Computed values

HSE06 gives Ba on Hf's site next to a vacancy of O in monoclinic HfO2 in P21/c (charge -1, spin 1/2, on the O site with 3 Hf at a mean 2.08 Å, about C1 symmetry, nucleus: Hf with 6 O at 2.07 to 2.19 Å, with the most spin) (remark: hardly checked against measurements for such a metal; the orbital term is left out, and may be large; the isotropic part lacks core polarization) a ¹⁷⁷Hf isotropic hyperfine parameter a_iso of 237 MHz and a ¹⁷⁷Hf anisotropic hyperfine parameter b (A∥ = a + 2b) of 15.3 MHz.